Within optB88-vdW//r2SCAN+rVV10, (cyclopentadienyl)tris(dimethylamido)zirconium adsorbed on a full inhibitor layer of aniline (bound by aniline → C6H6N* + ½ H2; 4.5 per nm²), less one molecule per cell, on pristine TiN(100) (lateral cell area: 1.78 nm²) (remark: not checked against measurements) is found to have a molecular adsorption energy (negative if bound) of -1.04 eV.

Within transition-state theory on optB88-vdW//r2SCAN+rVV10, the reaction Hf(NEtMe)4 → HfC12H32N4(H)* (in which the surface's O-H bond parts, with what it took from the surface in brackets; Hf(NEtMe)4 = tetrakis(ethylmethylamido)hafnium) at a full inhibitor layer of trimethoxy(propyl)silane (bound by Si(nPr)(OMe)3 + H* → SiC5H13O2* + CH4O; 2.5 per nm²), less one molecule per cell, on amorphous HfO2 with 6.7 OH per nm² (1.19 nm² cell, gas at 10 Pa) (remark: not checked against measurements; one patch of a glass that a learned potential made; with estimated vibrations) is found to have a log10 of the reverse rate constant in s⁻¹ (250 °C) of 11.4.

The reaction Mo(CO)5* + H2 → Mo(CO)5(H2) (which leaves the surface) on methylated amorphous SiO2 (a model of SiOCH), with 2.8 Si-CH3 and 1.4 OH per nm², carrying the product of Mo(CO)6 → Mo(CO)5* + CO (supercell area 1.45 nm², p_gas = 10 Pa) was studied in transition-state theory on r2SCAN+rVV10 (remark: not checked against measurements; one patch of a glass that a learned potential made; the slab may have a lower form), where its log10 of the net rate per site in s⁻¹, ignoring competing reactions (150 °C) equals -1.3, its log10 of the net rate per site in s⁻¹, ignoring competing reactions (250 °C) equals -0.3, its log10 of the net rate per site in s⁻¹, ignoring competing reactions (350 °C) equals 0.5 and its log10 of the net rate per site in s⁻¹, ignoring competing reactions (450 °C) equals 1.0.

Within transition-state theory on r2SCAN+rVV10, the reaction HfCp2Me2 → C12H15Hf* + H* (by C-H scission; HfCp2Me2 = bis(cyclopentadienyl)dimethylhafnium) at a full inhibitor layer of bis(dimethylamino)dimethylsilane (bound by SiMe2(NMe2)2 → SiC6H17N2* + ½ H2; 1.9 per nm²) on bare Ru(0001) surface (supercell area 1.57 nm², p_gas = 10 Pa) (remark: not checked against measurements; an unconfirmed saddle; assumes that the H is carried off; the inhibitors move aside, over an unknown barrier; with estimated vibrations) is found to have a log10 of the net rate per site in s⁻¹, ignoring competing reactions (150 °C) of -8.6, a log10 of the net rate per site in s⁻¹, ignoring competing reactions (250 °C) of -7.6 and a log10 of the net rate per site in s⁻¹, ignoring competing reactions (350 °C) of -6.9.

Within transition-state theory on optB88-vdW//r2SCAN+rVV10, the reaction MoOCl4 → MoOCl3* + Cl* at a full inhibitor layer of aniline (bound by aniline → C6H6N* + ½ H2; 2.7 per nm²) on bare W(110) surface (supercell area 1.48 nm², p_gas = 10 Pa) (remark: not checked against measurements; with estimated vibrations) is found to have a log10 of the net rate per site in s⁻¹, ignoring competing reactions (250 °C) of -14.4, a log10 of the net rate per site in s⁻¹, ignoring competing reactions (400 °C) of -8.3 and a log10 of the net rate per site in s⁻¹, ignoring competing reactions (550 °C) of -4.3.

The reaction Hf(NMe2)4 → Hf(NMe2)3* + NMe2* (Hf(NMe2)4 = tetrakis(dimethylamido)hafnium) at a full inhibitor layer of aniline (bound by aniline → C6H6N* + ½ H2; 3.9 per nm²), less one molecule per cell, on bare Cu(100) surface (supercell area 1.01 nm², p_gas = 10 Pa) was studied in transition-state theory on r2SCAN+rVV10 (remark: not checked against measurements; with estimated vibrations), where its log10 of the prefactor of the reaction from the adsorbed state in s⁻¹ (250 °C) equals 9.9 and its log10 of the rate constant of the reaction from the adsorbed state in s⁻¹ (250 °C) equals -5.1.